DFT results

Crystal	Space group	Case	Functional	Remark	Result
amorphous SiO2 bearing 4.1 silicon-bound CH3 groups per square nanometer	-	F atom (bonded to C of the surface) of reacted ClF3 (split into ClF (with no bond to the surface), CH3F (with CH3 from the slab, with no bond to the surface) and F (on Si)), coverage 0.69 per nm²	PBEsol ΔSCF on r²SCAN+rVV10 geometries	its lab check passed, but had no case like this; one small patch, and a learned potential made the glass; other products may be lower	binding energy E_b of the fluorine 1s level with respect to the vacuum level of the surface without adsorbates (calibrated to one measured line) 691.22 eV
Si	-	point defect Pt_Si, net spin 0 μB at charge +2 and 1 μB at charge +1	r²SCAN	one charge would lose its carrier to a band; such values missed their lab check	reorganisation energy λ for q = +2, starting at the q = +1 equilibrium geometry 0.09 eV; electron–phonon coupling strength (Huang–Rhys factor) in charge state +2, from the geometry of charge state +1 6.1; effective phonon energy at charge +2, +2/+1 configuration coordinate 15 meV; reorganisation energy λ for q = +1, starting at the q = +2 equilibrium geometry 0.04 eV; electron–phonon coupling strength (Huang–Rhys factor) in charge state +1, from the geometry of charge state +2 2.4; effective phonon energy at charge +1, +2/+1 configuration coordinate 16 meV
ferroelectric LiNbO3	-	point defect As_i	r²SCAN with HSE06 band edges	a lower state may be missing; an unsure finite-size correction; the host's gap is unsure; the guest may have taken a host atom's site	(5+/3+) CTL above the VBM 3.08 eV; (5+/3+) CTL below the CBM 1.95 eV
NiAl	Pm-3m	under a constant hydrostatic pressure of 4 GPa, in tension along [111], other stresses relaxed, stress and strain counted from the hydrostatic state	r²SCAN	past the first instability in r2SCAN	Ni-Al bond length (most elongated bond of this type) under a tensile strain of 30% 3.198 angstrom; Ni-Al bond length (most elongated bond of this type) under a tensile strain of 32.5% 3.259 angstrom